First-principles data

Compound & Space group & Method & Result \\
\hline
ZnScTe & R-3m & r²SCAN+rVV10 & ρλ product along the least favorable axis 532 ×10⁻¹⁶ Ω m² \\
Y5ZrRh6 & Immm & DFT (r2SCAN) & ρλ product along the least favorable axis 15.1 ×10⁻¹⁶ Ω m² \\
BaMg$_6$Sn$_2$ & P4/mmm & DFT (r2SCAN) & ρλ product along the least favorable axis 24.4 ×10⁻¹⁶ Ω m² \\
LiPdH & P4/mmm & DFT (r2SCAN) & ρλ product along the least favorable axis 14.9 ×10⁻¹⁶ Ω m² \\
Nb$_3$V$_8$Sn & P3m1 & DFT (r2SCAN) & ρλ product along the least favorable axis 43.4 ×10⁻¹⁶ Ω m² \\
Ca7Au3 & Pbca & DFT (r2SCAN) & ρλ product along the least favorable axis 58.4 ×10⁻¹⁶ Ω m² \\
PrMgSn & Pnma & DFT (r2SCAN) & ρλ product along the least favorable axis 39.7 ×10⁻¹⁶ Ω m²; transport spin polarization P$_t$ 21 % \\
Hf3RhC & Cmcm & DFT (r2SCAN) & ρλ product along the least favorable axis 25.5 ×10⁻¹⁶ Ω m² \\
LaTiRh2Al & I-4m2 & DFT (r2SCAN) & ρλ product along the least favorable axis 23.1 ×10⁻¹⁶ Ω m² \\
Ni$_8$Pt$_3$Ga & Cm & DFT (r2SCAN) & ρλ product along the least favorable axis 15.0 ×10⁻¹⁶ Ω m²; transport spin polarization P$_t$ 46 % \\
Fe$_6$ZnGe$_6$ & P6/mmm & DFT (r2SCAN) & ρλ product along the least favorable axis 40.7 ×10⁻¹⁶ Ω m² \\
CaInSb & Cmcm & r²SCAN+rVV10 & ρλ product along the least favorable axis 470 ×10⁻¹⁶ Ω m² \\
In$_8$Bi & I4/mmm & DFT (r2SCAN) & ρλ product along the least favorable axis 10.8 ×10⁻¹⁶ Ω m² \\
CuAlOSe & P4/nmm & DFT (r2SCAN) & ρλ product along the least favorable axis 125 ×10⁻¹⁶ Ω m² \\
Y$_5$Mg$_4$Ga & P4/mmm & DFT (r2SCAN) & ρλ product along the least favorable axis 38.6 ×10⁻¹⁶ Ω m²; transport spin polarization P$_t$ 3 % \\
Y6MgFe2 & Immm & DFT (r2SCAN) & ρλ product along the least favorable axis 42.1 ×10⁻¹⁶ Ω m²; transport spin polarization P$_t$ 11 % \\
Mg$_3$RuRh$_2$In$_3$ & P$\bar{6}$2m & DFT (r2SCAN) & ρλ product along the least favorable axis 19.5 ×10⁻¹⁶ Ω m² \\
Hf$_3$NiIr$_2$Ga$_2$Al & Amm2 & DFT (r2SCAN) & ρλ product along the least favorable axis 136 ×10⁻¹⁶ Ω m² \\
Sr5Ag2N & Fmmm & r²SCAN+rVV10 & ρλ product along the least favorable axis 35.3 ×10⁻¹⁶ Ω m² \\
MnP-type PtGe & Pnma & DFT (r2SCAN) & ρλ product along the least favorable axis 21.0 ×10⁻¹⁶ Ω m² \\
ThCr$_2$B$_6$ & Immm & DFT (r2SCAN) & ρλ product along the least favorable axis 22.5 ×10⁻¹⁶ Ω m² \\
Nb$_3$V$_3$Ir$_2$ & R32 & DFT (r2SCAN) & ρλ product along the least favorable axis 14.2 ×10⁻¹⁶ Ω m² \\
InTe & P63/mmc & r²SCAN+rVV10 & ρλ product along the least favorable axis 26.3 ×10⁻¹⁶ Ω m² \\
CrAs & P6$_3$/mmc & DFT (r2SCAN) & ρλ product along the least favorable axis 39.2 ×10⁻¹⁶ Ω m² \\